Simulation summary

Q: What does r2SCAN with HSE06 band edges give for Sc on the Y site in Y₂ScN₃ (P-3m1, trigonal) (at the chemical potential limit most favorable to the defect)?
A: The formation energy with the Fermi level at midgap is 0.23 eV.

Q: What does r2SCAN+rVV10 with HSE06 band edges give for an Al self-interstitial in InAlSb₂ (I-42d, tetragonal) (at the chemical potential limit most favorable to the defect)?
A: The formation energy with the Fermi level at midgap is 1.92 eV.

Q: What does r2SCAN with HSE06 band edges give for a Nb-on-Hf substitution in SrHfSi₃O₉ (P-6c2, hexagonal) (at the chemical potential limit most favorable to the defect)?
A: The formation energy with the Fermi level at midgap is -0.38 eV.

Q: What does r2SCAN with HSE06 band edges give for a Mg self-interstitial in spinel magnesium orthosilicate (at the chemical potential limit most favorable to the defect) (remark: further charges may be stable)?
A: The formation energy with the Fermi level at midgap is 3.71 eV.

Task: estimate the r2SCAN with HSE06 band edges result for Pr on Sr's site in SrGeTeO6 (P312) (in the growth that favours it most) (remark: further charges may be stable).
Answer: formation energy with the Fermi level at midgap -0.54 eV

Q: What does r2SCAN with HSE06 band edges give for a Nb-on-Ti substitution in Ca₂ZrTiSi₂O₁₀ (P-1, triclinic) (at the chemical potential limit most favorable to the defect) (remark: further charges may be stable)?
A: The formation energy with the Fermi level at midgap is -1.22 eV.

Task: estimate the r2SCAN with HSE06 band edges result for Sc on W's site in Sc6WO12 (R-3) (in the growth that favours it most).
Answer: formation energy with the Fermi level at midgap 1.84 eV

Task: estimate the r2SCAN with HSE06 band edges result for La on Ba's site in BaGeTeO6 (P312) (in the growth that favours it most).
Answer: formation energy with the Fermi level at midgap -0.08 eV